Formula, Symmetry, Method, Remark, Result
InGa3N4, Cm, GGA-PBE, -, lattice parameter along the a axis 12.20 Å; b-axis length 3.302 Å; unit cell dimension c 5.742 Å; crystal density 6.170 g/cm³; mean nearest-neighbour (NN) spacing 1.990 Å; β (conventional cell) 117.8 °
BiSb3SSe5, Cm, DFT-LDA, doubtful: it includes the strain energy of another functional's geometry, ΔEf -0.25 eV atom⁻¹
Ti2PbSrO6, Fm-3m, GGA-PBE, doubtful: the cell and its end members may not have kept one structure, SrTiO3–PbTiO3 mixing energy (Pm-3m endmembers as reference) -0.831 meV atom⁻¹
AlScGaInO6, R3, MACE-MPA-0 (machine-learned potential), -, atomic volume 10.9 Å³/atom